Calculated properties

formula & system & theory & remark & result \\
\hline
abstraction reaction RhH(CO)$_4$ + CH$_3$ → Rh(CO)$_4$ + CH$_4$ in the gas phase & - & ωB97M-V//ωB97X-D3(BJ) & this method missed its lab check on activation energies & ΔH‡(298 K) relative to separated reactants on the doublet surface 0.9 kJ mol⁻¹ \\
the gas-phase protolysis Pt(MeCp)(CH3)3 + HN(CH3)2 → Pt(N(CH3)2)(MeCp)(CH3)2 + CH4 & - & ωB97M-V//ωB97X-D3(BJ) & this method missed its lab check on activation energies & activation enthalpy at 298 K relative to the separated reactants on the singlet surface 187.3 kJ mol⁻¹ \\
gas-phase reaction Ga(NEt2)3 + H2S → Ga(NEt2)2(SH) + HNEt2 & - & ωB97M-V//PBE0-D3(BJ) & not checked against measurements; the reactants first form a complex; the barrier from the reactants' complex may be much higher & apparent enthalpy barrier of the single step at 298 K, relative to infinitely separated reactants -4.3 kJ mol⁻¹; Δ‡G (one step, 298 K, 1 bar, from separated reactants) 45 kJ mol⁻¹; Δ‡G (one step, 500 K, 1 bar, from separated reactants) 80 kJ mol⁻¹; Δ‡G (one step, 700 K, 1 bar, from separated reactants) 113 kJ mol⁻¹ \\
gas-phase reaction SiH3(NiPr2) + H2O → SiH3(OH) + HNiPr2 & - & r2SCAN-D4//PBE0-D3(BJ) & not checked against measurements; the barrier from the reactants' complex may be much higher & apparent enthalpy barrier of the single step at 298 K, relative to infinitely separated reactants 56.8 kJ mol⁻¹ \\
the gas-phase reaction Cu(thd)2 + H2 → CuH(thd) + Hthd & thd: 2,2,6,6-tetramethyl-3,5-heptanedionato & PBE0-D3(BJ) & not checked against measurements; the saddle lies below the separated products; oxidative addition wasn't searched & apparent enthalpy barrier of the single step at 298 K, relative to infinitely separated reactants 115.3 kJ mol⁻¹; ΔS‡ (298 K, 1 bar), one step, relative to separated reactants -105 J/(mol K) \\
the gas-phase ligand exchange Ni(CH2CHCH2)Cp + Si2H6 → NiHCp + CH2CHCH2SiH2SiH3 & - & r2SCAN-D4//ωB97X-D3(BJ) & not checked against measurements; the saddle lies below the separated products; part of the path wasn't followed, so the barrier may be higher & activation enthalpy at 298 K relative to the separated reactants on the singlet surface 97.7 kJ mol⁻¹ \\
gas-phase reaction AsMe3 + HF → AsMe2F + CH4 & - & ωB97M(2)//PBE0-D3(BJ) & not checked against measurements; the barrier from the reactants' complex may be much higher & apparent enthalpy barrier of the single step at 298 K, relative to infinitely separated reactants 203.4 kJ mol⁻¹ \\
gas-phase reaction Mo(NMe2)4 + HF → MoF(NMe2)3 + HNMe2 & - & PBE0-D3(BJ)//ωB97M-V & not checked against measurements; the saddle lies below the separated products; the reactants first form a complex; a lower saddle may have been missed; the barrier from the reactants' complex may be much higher & apparent enthalpy barrier of the single step at 298 K, relative to infinitely separated reactants -44.0 kJ mol⁻¹ \\
gas-phase reaction ZrBr4 + NH3 → ZrBr3(NH2) + HBr & - & r2SCAN-D4//PBE0-D3(BJ) & not checked against measurements; the saddle lies below the separated products; the barrier from the reactants' complex may be much higher & apparent enthalpy barrier of the single step at 298 K, relative to infinitely separated reactants 68.4 kJ mol⁻¹ \\
gas-phase reaction WHF4 → WF3 + HF & - & r2SCAN-D4//PBE0-D3(BJ) & not checked against measurements; the saddle lies below the separated products; the products need a change of spin & single-step enthalpy barrier at 298 K 195.0 kJ mol⁻¹ \\
gas-phase reaction CH3CH(CH3)OH → CH3CHCH2 + H2O & - & optB88-vdW//PBE0-D3(BJ) & the same calculation in ωB97M-V missed its lab check on main-group barriers & single-step activation enthalpy at 298 K 232.7 kJ mol⁻¹ \\
the gas-phase reaction Ge(dmamp)2 + NH3 → Ge(NH2)(dmamp) + Hdmamp & dmamp: 1-dimethylamino-2-methyl-2-propoxo & ωB97M-V//PBE0-D3(BJ) & not checked against measurements; the barrier from the reactants' complex may be much higher & apparent enthalpy barrier of the single step at 298 K, relative to infinitely separated reactants 92.6 kJ mol⁻¹; Δ‡G (one step, 298 K, 1 bar, from separated reactants) 135 kJ mol⁻¹; Δ‡G (one step, 500 K, 1 bar, from separated reactants) 166 kJ mol⁻¹; Δ‡G (one step, 700 K, 1 bar, from separated reactants) 197 kJ mol⁻¹ \\